r2SCAN+rVV10 run on diamond-cubic Ge (Fd-3m) finished: density = 5.34 g cm⁻³, E_hull (compound itself excluded from the hull) = 0 meV/atom, cohesive energy = 4.06 eV atom⁻¹ [expt.: density = 5.32 g/cm³ (α), cohesive energy = 3.9 eV per atom (approximate value)]
VASP (mBJ) run on 20-µm-thick 4H-AlGaN2 layer with a doping concentration of 2 × 10¹⁵ cm⁻³ finished: BV = 9170 V, E_max at breakdown = 4.98 MV/cm, log10 tunnel current at BV = -7.07 A/cm², field strength for an electron impact ionisation rate of 10⁴ per cm = 6.11 MV/cm, electron drift velocity vd at breakdown = 0.639 10⁷ cm/s
r²SCAN run on AlGa2Cu2 (P-3m1) finished: density = 6.61 g cm⁻³, E_hull (compound itself excluded from the hull) = 73 meV/atom, cohesive energy = 3.49 eV atom⁻¹, density of states at the Fermi energy = 0.32 per eV per atom
r²SCAN run on Ir3CaB2 (P6/mmm) finished: density = 13.32 g cm⁻³, cohesive energy = 6.60 eV atom⁻¹, density of states at the Fermi energy = 0.169 per eV per atom